First-principles data

1. orthorhombic V₅Au (Cmmm): r2SCAN+SOC DOS within ~0.2 eV of EF 0.867 states/eV per atom
2. trigonal V₂W₅C₂N₅ (P3m1): PBEsol+DMFT largest lasting magnetic moment of any d shell in the paramagnetic regime 0.111 μ_B, maximum equal-time d-shell moment 1.715 μ_B
3. RuNi3Al4 (P4/mmm), (110) surface, 8.3 Å film: HSE06 (remark: doubtful: it includes the strain energy of another functional's geometry) specific surface energy 1.92 J/m^2
4. tetragonal HfZrIr₄Zn₂ (P4/mmm): r2SCAN a-axis lattice constant 4.448 Å, lattice constant c 6.276 Å
5. tetragonal Sr₂MgPd₄Si₃ (P4̄m2): HSE06 DOS within ~0.4 eV of EF 0.418 states/eV per atom
6. orthorhombic VIr₂Al₈ (Immm): HISS+SOC DOS within ~0.4 eV of EF 0.120 states/eV per atom
7. cubic Rb₂PoBr₆ (Fm3̄m): TASK electron effective mass m* 0.62 m_e
8. BaAgSi, slab cut parallel to the (112̄0) plane, thickness ≈ 11 Å, indices referred to the ordered cell, Au substituted for the outermost Ag: HSE06 work function φ 3.25 eV
9. B2 ScZn (Pm3̄m), (110) slab, slab thickness = 9.3 Å: r2SCAN average distance from each atom to its closest neighbor 2.856 Å, separation of the film's two opposite outermost atomic planes 7.133 Å, minimum interatomic distance 2.847 Å
10. tetragonal Ba₄ZnAl (P4/mmm), neutral interstitial Ar atom (Arᵢ), calculated in a cell of 24 atoms: r2SCAN DOS within ~0.4 eV of EF 0.836 states/eV per atom
11. monoclinic SnZnO₂ (Pm), (010) slab, slab thickness = 15.3 Å: PBEsol ionization energy 4.32 eV
12. tetragonal CuO (P4₂/mmc), Au substitutional on Cu (AuCu), site fraction 1/16: r2SCAN+SOC DOS within ~0.4 eV of EF 0.556 states/eV per atom
13. tetragonal Pt₅Cu₄ (I4/mmm), (100) slab, slab thickness = 8.1 Å: PBEsol specific surface energy 2.00 J/m^2
14. ZrS₂, slab cut parallel to the (001) plane, ca. 13 Å thick, outermost sulfur exchanged for selenium: PBEsol average distance from each atom to its closest neighbor 2.515 Å, geometric thickness (center to center of the outermost atoms) 10.94 Å, distance from a substituent to the closest unsubstituted atom of the slab 2.575 Å
15. YNiSiN, (100) film, about 7 Å thick (on the ordered crystal's own axes), with Fe for the outermost Ni: PBEsol work function φ 3.75 eV
16. hexagonal Nb₂Co₃Sn (P6₃/mmc), (101̄0) slab, slab thickness = 12.9 Å: PBEsol DOS within ~0.2 eV of EF 1.299 states/eV per atom